When Al_Ga with added H near the a-SiO2/a-InGaZnO4 interface (6.4 Å into the amorphous InGaZnO4 from interface 1) is calculated with r2SCAN meta-GGA (remark: one site in one model; not checked against measurements), the energy change on passivation, atoms exchanged with H2 molecules, Fermi level at midgap of amorphous InGaZnO4 (negative if exothermic) is -1.56 eV.